DFT results

awaruite (Ni<sub>3</sub>Fe)
functional: PET-OMATPES scaled to r2SCAN, in a cluster expansion on structures that the potential relaxed and DFT didn't
order–disorder T<sub>c</sub> (MLIP cluster expansion, rescaled to DFT): 1580 K
complete disordering temperature (MLIP-based cluster expansion, scaled to DFT): 1660 K
antisite concentration at 1000 K from a DFT-scaled cluster expansion of a machine-learned potential: 1.2 %
ordering energy from an MLIP-based cluster expansion, scaled to DFT: 80 meV/atom